AgHg₂GaSe₄ (space group Cm)
functional: HSE06 hybrid DFT
HSE06 conduction-band complexity factor: 0.9
me* (HSE06, lightest direction): 0.08 mₑ
largest principal electron effective mass (HSE06): 0.15 mₑ
minimum same-k energy spacing from the lowest conduction band to the next near the conduction band minimum in HSE06: 0.88 eV
assured Fermi surface complexity factor for electrons from HSE06: 0.9
assured m*_DOS,e (HSE06): 0.10 mₑ

Tl₂SnSb₂S₆ (space group P3̄)
functional: HSE06 hybrid DFT
HSE06 conduction-band complexity factor: 1
me* (HSE06, lightest direction): 0.36 mₑ
largest principal electron effective mass (HSE06): 0.46 mₑ
minimum same-k energy spacing from the lowest conduction band to the next near the conduction band minimum in HSE06: 1.26 eV
assured Fermi surface complexity factor for electrons from HSE06: 1
assured m*_DOS,e (HSE06): 0.39 mₑ

CuGa₃As₂Se₂ (space group P4̄m2)
functional: HSE06 hybrid DFT
HSE06 conduction-band complexity factor: 0.9
me* (HSE06, lightest direction): 0.09 mₑ
largest principal electron effective mass (HSE06): 0.09 mₑ
minimum same-k energy spacing from the lowest conduction band to the next near the conduction band minimum in HSE06: 0.96 eV
assured Fermi surface complexity factor for electrons from HSE06: 0.9
assured m*_DOS,e (HSE06): 0.08 mₑ

half-Heusler TiPtGe
functional: HSE06 hybrid DFT
HSE06 conduction-band complexity factor: 3
me* (HSE06, lightest direction): 1.46 mₑ
largest principal electron effective mass (HSE06): 1.46 mₑ
minimum same-k energy spacing from the lowest conduction band to the next near the conduction band minimum in HSE06: 0.02 eV
assured Fermi surface complexity factor for electrons from HSE06: 3
assured m*_DOS,e (HSE06): 3.03 mₑ

BeCdGe₂As₄ (space group I4̄)
functional: HSE06 hybrid DFT
HSE06 conduction-band complexity factor: 1.9
me* (HSE06, lightest direction): 0.21 mₑ
largest principal electron effective mass (HSE06): 0.29 mₑ
minimum same-k energy spacing from the lowest conduction band to the next near the conduction band minimum in HSE06: 0.66 eV
assured Fermi surface complexity factor for electrons from HSE06: 1.9
assured m*_DOS,e (HSE06): 0.32 mₑ

zinc-blende indium arsenide (space group F4̄3m)
functional: HSE06 hybrid DFT
HSE06 conduction-band complexity factor: 0.8
me* (HSE06, lightest direction): 0.03 mₑ
largest principal electron effective mass (HSE06): 0.03 mₑ
assured Fermi surface complexity factor for electrons from HSE06: 0.8
assured m*_DOS,e (HSE06): 0.02 mₑ
smallest vertical energy difference, up to 5 eV, between the electron band and the next band near the conduction band edge in HSE06: 3.80 eV

Ga₂GeSe (space group I4̄2d)
functional: HSE06 hybrid DFT
HSE06 conduction-band complexity factor: 0.9
me* (HSE06, lightest direction): 0.07 mₑ
largest principal electron effective mass (HSE06): 0.07 mₑ
minimum same-k energy spacing from the lowest conduction band to the next near the conduction band minimum in HSE06: 0.83 eV
assured Fermi surface complexity factor for electrons from HSE06: 0.9
assured m*_DOS,e (HSE06): 0.07 mₑ

silver orthovanadate (space group C2/c)
functional: HSE06 hybrid DFT
HSE06 conduction-band complexity factor: 2.1
me* (HSE06, lightest direction): 0.88 mₑ
largest principal electron effective mass (HSE06): 3.82 mₑ
minimum same-k energy spacing from the lowest conduction band to the next near the conduction band minimum in HSE06: 0.87 eV
assured Fermi surface complexity factor for electrons from HSE06: 2.1
assured m*_DOS,e (HSE06): 2.54 mₑ

K₂SnAs₂S₆ (space group P3̄)
functional: HSE06 hybrid DFT
HSE06 conduction-band complexity factor: 1.1
me* (HSE06, lightest direction): 0.37 mₑ
largest principal electron effective mass (HSE06): 1.03 mₑ
minimum same-k energy spacing from the lowest conduction band to the next near the conduction band minimum in HSE06: 1.56 eV
assured Fermi surface complexity factor for electrons from HSE06: 1.1
assured m*_DOS,e (HSE06): 0.50 mₑ

Ga4SnSb2Se (space group I-42m)
functional: HSE06 hybrid DFT
HSE06 conduction-band complexity factor: 1
me* (HSE06, lightest direction): 0.05 mₑ
largest principal electron effective mass (HSE06): 0.06 mₑ
minimum same-k energy spacing from the lowest conduction band to the next near the conduction band minimum in HSE06: 0.64 eV
assured Fermi surface complexity factor for electrons from HSE06: 0.9
assured m*_DOS,e (HSE06): 0.04 mₑ

GaGeSe (space group R-3m)
functional: HSE06 hybrid DFT
HSE06 conduction-band complexity factor: 0.9
me* (HSE06, lightest direction): 0.11 mₑ
largest principal electron effective mass (HSE06): 0.13 mₑ
minimum same-k energy spacing from the lowest conduction band to the next near the conduction band minimum in HSE06: 1.02 eV
assured Fermi surface complexity factor for electrons from HSE06: 0.9
assured m*_DOS,e (HSE06): 0.12 mₑ

RhSbS (space group P2₁3)
functional: HSE06 hybrid DFT
HSE06 conduction-band complexity factor: 3
me* (HSE06, lightest direction): 2.16 mₑ
largest principal electron effective mass (HSE06): 2.16 mₑ
minimum same-k energy spacing from the lowest conduction band to the next near the conduction band minimum in HSE06: 0.00 eV
assured Fermi surface complexity factor for electrons from HSE06: 3
assured m*_DOS,e (HSE06): 4.50 mₑ

Ag₂In₂GeS₆ (space group Cc)
functional: HSE06 hybrid DFT
HSE06 conduction-band complexity factor: 0.9
me* (HSE06, lightest direction): 0.24 mₑ
largest principal electron effective mass (HSE06): 0.28 mₑ
minimum same-k energy spacing from the lowest conduction band to the next near the conduction band minimum in HSE06: 0.83 eV
assured Fermi surface complexity factor for electrons from HSE06: 0.9
assured m*_DOS,e (HSE06): 0.25 mₑ

2H-tungsten disulfide
functional: HSE06 hybrid DFT
HSE06 conduction-band complexity factor: 5.9
me* (HSE06, lightest direction): 0.54 mₑ
largest principal electron effective mass (HSE06): 0.58 mₑ
minimum same-k energy spacing from the lowest conduction band to the next near the conduction band minimum in HSE06: 0.00 eV
assured Fermi surface complexity factor for electrons from HSE06: 5.7
assured m*_DOS,e (HSE06): 1.78 mₑ

Zn₂VN₃ (space group Cmc2₁)
functional: HSE06 hybrid DFT
HSE06 conduction-band complexity factor: 1
me* (HSE06, lightest direction): 0.61 mₑ
largest principal electron effective mass (HSE06): 1.00 mₑ
minimum same-k energy spacing from the lowest conduction band to the next near the conduction band minimum in HSE06: 0.57 eV
assured Fermi surface complexity factor for electrons from HSE06: 1
assured m*_DOS,e (HSE06): 0.81 mₑ

Ba₃Ge₂P₄ (space group P2₁/c)
functional: HSE06 hybrid DFT
HSE06 conduction-band complexity factor: 3.6
me* (HSE06, lightest direction): 0.51 mₑ
largest principal electron effective mass (HSE06): 2.42 mₑ
minimum same-k energy spacing from the lowest conduction band to the next near the conduction band minimum in HSE06: 0.00 eV
assured Fermi surface complexity factor for electrons from HSE06: 3.5
assured m*_DOS,e (HSE06): 1.87 mₑ